DFT results

At the HSE06+D3 level, 1T-platinum disulfide (+2.25% shear deformation between [1-100] and [0001]) shows an average nearest-neighbour interatomic distance of 2.370 Å, a smallest first-neighbour distance of sulfur of 2.370 Å and a longest S–neighbour distance in the first coordination sphere of 2.372 Å. According to rVV10, trigonal Ti2WS5Te in P3m1, #156 (lattice parameters set to WMo2S5Te values) has an average nearest-neighbour interatomic distance of 2.479 Å and an average Ti-site bond length (6 nearest neighbors) of 2.539 Å.